{"compound": "LiAc3V2O9", "space_group": "C2", "method": "r2SCAN+U shifted to the HSE06 gap", "calculated excess of the optical onset over the energy gap [eV]": 0.44, "threshold energy for direct absorption of 10 per micrometer [eV]": 2.95, "linear absorption coefficient (direct transitions, 589 nm) [per μm]": 0.00, "ideal solar conversion efficiency of a 0.5 micron thick PV cell without phonon-assisted absorption [%]": 5.3}
{"compound": "Na2CdZn2O4", "space_group": "C2/m", "method": "r2SCAN shifted to the HSE06 gap", "calculated excess of the optical onset over the energy gap [eV]": 0.47, "threshold energy for direct absorption of 10 per micrometer [eV]": 3.66, "linear absorption coefficient (direct transitions, 589 nm) [per μm]": 0.00, "ideal solar conversion efficiency of a 0.5 micron thick PV cell without phonon-assisted absorption [%]": 5.6}
{"compound": "BaAsS2", "space_group": "P21/c", "method": "r2SCAN+rVV10 shifted to the HSE06 gap", "calculated excess of the optical onset over the energy gap [eV]": 0.10, "threshold energy for direct absorption of 10 per micrometer [eV]": 2.61, "linear absorption coefficient (direct transitions, 589 nm) [per μm]": 1.3, "ideal solar conversion efficiency of a 0.5 micron thick PV cell without phonon-assisted absorption [%]": 19.4}
{"compound": "TlCuPdCl₆", "space_group": "C2, #5", "method": "r2SCAN+rVV10 shifted to the HSE06 gap", "calculated excess of the optical onset over the energy gap [eV]": 0.01, "threshold energy for direct absorption of 10 per micrometer [eV]": 1.85, "linear absorption coefficient (direct transitions, 589 nm) [per μm]": 14, "ideal solar conversion efficiency of a 0.5 micron thick PV cell without phonon-assisted absorption [%]": 30.3}
{"compound": "La₂ZnRuO₆", "space_group": "R3̄, #148", "method": "r2SCAN shifted to the HSE06 gap", "calculated excess of the optical onset over the energy gap [eV]": 0.21, "threshold energy for direct absorption of 10 per micrometer [eV]": 2.09, "linear absorption coefficient (direct transitions, 589 nm) [per μm]": 18, "ideal solar conversion efficiency of a 0.5 micron thick PV cell without phonon-assisted absorption [%]": 9.8}
{"compound": "CuP₃O₉", "space_group": "P2₁2₁2₁, #19", "method": "r2SCAN shifted to the HSE06 gap", "calculated excess of the optical onset over the energy gap [eV]": 0.01, "threshold energy for direct absorption of 10 per micrometer [eV]": 2.52, "linear absorption coefficient (direct transitions, 589 nm) [per μm]": 0.00, "ideal solar conversion efficiency of a 0.5 micron thick PV cell without phonon-assisted absorption [%]": 15.8}
{"compound": "La₇CoCl₁₂", "space_group": "R3̄, #148", "method": "r2SCAN+rVV10 shifted to the HSE06 gap", "calculated excess of the optical onset over the energy gap [eV]": 0.04, "threshold energy for direct absorption of 10 per micrometer [eV]": 0.81, "linear absorption coefficient (direct transitions, 589 nm) [per μm]": 17, "ideal solar conversion efficiency of a 0.5 micron thick PV cell without phonon-assisted absorption [%]": 18.0}
{"compound": "Cs2AcScSe4", "space_group": "P2/m", "method": "r2SCAN+rVV10 shifted to the HSE06 gap", "calculated excess of the optical onset over the energy gap [eV]": 0.27, "threshold energy for direct absorption of 10 per micrometer [eV]": 3.15, "linear absorption coefficient (direct transitions, 589 nm) [per μm]": 0.00, "ideal solar conversion efficiency of a 0.5 micron thick PV cell without phonon-assisted absorption [%]": 7.0}
{"compound": "Ag₄Cl₃F", "space_group": "Pmmn, #59", "method": "r2SCAN shifted to the HSE06 gap", "calculated excess of the optical onset over the energy gap [eV]": 1.18, "threshold energy for direct absorption of 10 per micrometer [eV]": 4.13, "linear absorption coefficient (direct transitions, 589 nm) [per μm]": 0.00, "ideal solar conversion efficiency of a 0.5 micron thick PV cell without phonon-assisted absorption [%]": 1.0}
{"compound": "Ca₂CdUS₆", "space_group": "R3, #146", "method": "r2SCAN+rVV10 shifted to the HSE06 gap", "calculated excess of the optical onset over the energy gap [eV]": 0.19, "threshold energy for direct absorption of 10 per micrometer [eV]": 2.71, "linear absorption coefficient (direct transitions, 589 nm) [per μm]": 0.00, "ideal solar conversion efficiency of a 0.5 micron thick PV cell without phonon-assisted absorption [%]": 11.8}
{"compound": "Cu2MnGeTe4", "space_group": "I-42m", "method": "r2SCAN+rVV10 shifted to the HSE06 gap", "calculated excess of the optical onset over the energy gap [eV]": 0.09, "threshold energy for direct absorption of 10 per micrometer [eV]": 1.30, "linear absorption coefficient (direct transitions, 589 nm) [per μm]": 20, "ideal solar conversion efficiency of a 0.5 micron thick PV cell without phonon-assisted absorption [%]": 24.4}
{"compound": "Na₂CdPtO₄", "space_group": "P2/m, #10", "method": "r2SCAN shifted to the HSE06 gap", "calculated excess of the optical onset over the energy gap [eV]": 0.91, "threshold energy for direct absorption of 10 per micrometer [eV]": 4.38, "linear absorption coefficient (direct transitions, 589 nm) [per μm]": 0.00, "ideal solar conversion efficiency of a 0.5 micron thick PV cell without phonon-assisted absorption [%]": 2.7}